Q: What does r²SCAN on r²SCAN+rVV10 geometries give for an I atom (bonded to 3 Ru of the surface) of reacted EtI (split into C2H5 (on Ru) and I (on Ru)) on clean Ru(0001) (coverage 0.99 per nm²) (remark: other products may be lower)?
A: The Bader charge of I (ground state) is -0.20 e, the Bader charge of I (with the core hole, counting its charge) is 0.05 e and the adsorbate's gain of Bader electrons with the core hole (which overstates the charge transfer) is 0.77.

Q: What does r²SCAN on r²SCAN+rVV10 geometries give for an I atom (bonded to Ti; accepting an H bond from O; one of 2 alike) of intact adsorbed TiI4 on OH-terminated amorphous SiO₂ (4.1 OH nm⁻²) (coverage 0.69 per nm²) (remark: one small patch, and a learned potential made the glass; the surface is metastable, as it has a lower form)?
A: The Bader charge of I (ground state) is -0.46 e, the Bader charge of I (with the core hole, counting its charge) is 0.11 e, the adsorbate's gain of Bader electrons with the core hole (which overstates the charge transfer) is 0.11 and the range of the initial-state I 3d5/2 shifts over the like atoms (highest less lowest) is 0.08 eV.

Q: What does r²SCAN on r²SCAN+rVV10 geometries give for an I atom (in ISi; bonded to Si) of reacted SiI4 (split into ISi (on Rh) and 3 × I (on Rh)) on clean Rh(111) (coverage 1.01 per nm²) (remark: other products may be lower; a charge-transfer final state, so the main line may lie higher)?
A: The Bader charge of I (with the core hole, counting its charge) is 0.01 e and the adsorbate's gain of Bader electrons with the core hole (which overstates the charge transfer) is 1.00.

Q: What does r²SCAN on r²SCAN+rVV10 geometries give for an I atom (bonded to Si, and to Si of the surface) of intact adsorbed SiI4 on p(2×2) asymmetric-dimer reconstruction of clean Si(100) (coverage 0.85 per nm²) (remark: at best metastable, as a reacted form is lower)?
A: The Bader charge of I (ground state) is -0.32 e, the Bader charge of I (with the core hole, counting its charge) is 0.05 e and the adsorbate's gain of Bader electrons with the core hole (which overstates the charge transfer) is 0.42.

Task: estimate the r²SCAN on r²SCAN+rVV10 geometries result for an I atom (bonded to Sn; one of 4 alike) of gaseous tin tetraiodide (SnI4) (isolated molecule).
Answer: Bader charge of I (ground state) -0.32 e and Bader charge of I (with the core hole, counting its charge) 0.23 e

Task: estimate the r²SCAN on r²SCAN+rVV10 geometries result for an I atom (in H2ISi; bonded to Si, and to Ge of the surface) of reacted SiH2I2 (split into H2ISi (on Ge) and I (on Ge)) on p(2×2) asymmetric-dimer reconstruction of clean Ge(100) (coverage 0.78 per nm²) (remark: other products may be lower).
Answer: Bader charge of I (ground state) -0.43 e, Bader charge of I (with the core hole, counting its charge) 0.09 e and adsorbate's gain of Bader electrons with the core hole (which overstates the charge transfer) 0.43

Q: What does r²SCAN on r²SCAN+rVV10 geometries give for an I atom (bonded to Al of the surface) of reacted HfI4 (split into HfI3 (on Al and O) and I (on Al)) on bare α-Al2O3(0001) (coverage 0.73 per nm²) (remark: other products may be lower)?
A: The Bader charge of I (ground state) is -0.80 e, the Bader charge of I (with the core hole, counting its charge) is 0.04 e and the adsorbate's gain of Bader electrons with the core hole (which overstates the charge transfer) is 0.16.

Task: estimate the r²SCAN on r²SCAN+rVV10 geometries result for an I atom (in ISi; bonded to Si) of reacted SiI4 (split into ISi (on Cu) and 3 × I (on Cu)) on clean Cu(111) (coverage 1.14 per nm²) (remark: other products may be lower; a charge-transfer final state, so the main line may lie higher).
Answer: Bader charge of I (with the core hole, counting its charge) 0.00 e and adsorbate's gain of Bader electrons with the core hole (which overstates the charge transfer) 0.97

Q: What does r²SCAN on r²SCAN+rVV10 geometries give for an I atom (bonded to Si of the surface) of reacted SiH2I2 (split into H2ISi (on Ge and Si) and I (on Si)) on bare Si₀.₅Ge₀.₅(100) slab with surface dimers buckled in a p(2 × 2) pattern (coverage 0.82 per nm²) (remark: one random arrangement of the alloy; other products may be lower)?
A: The Bader charge of I (ground state) is -0.54 e, the Bader charge of I (with the core hole, counting its charge) is 0.07 e and the adsorbate's gain of Bader electrons with the core hole (which overstates the charge transfer) is 0.31.

Q: What does r²SCAN on r²SCAN+rVV10 geometries give for an I atom (bonded to Si, and to Ir of the surface) of intact adsorbed SiH2I2 on Ir(111) slab with a p(2×2) array of O adatoms in threefold fcc positions (¼ monolayer) (coverage 0.98 per nm²) (remark: at best metastable, as a reacted form is lower)?
A: The Bader charge of I (ground state) is -0.13 e, the Bader charge of I (with the core hole, counting its charge) is 0.14 e and the adsorbate's gain of Bader electrons with the core hole (which overstates the charge transfer) is 0.71.

Q: What does r2SCAN meta-GGA give for the V_Sc–I complex in Al₃Sc (scandium trialuminide) [Pm3̄m, no. 221] (I next to 3 Sc and 9 Al, one Al atom moved from its own site to a site of Sc)?
A: The Bader charge of I is -1.13 e and the Bader volume of I is 28.6 Å³.

Q: What does r²SCAN on r²SCAN+rVV10 geometries give for an I atom (bonded to Hf, and to 3 Mo of the surface; one of 3 alike) of intact adsorbed HfI4 on clean Mo(110) (coverage 0.89 per nm²) (remark: partly dissociated, with a bond stretched by over 18%)?
A: The Bader charge of I (ground state) is -0.52 e, the Bader charge of I (with the core hole, counting its charge) is -0.14 e, the adsorbate's gain of Bader electrons with the core hole (which overstates the charge transfer) is 0.73 and the range of the initial-state I 3d5/2 shifts over the like atoms (highest less lowest) is 0.19 eV.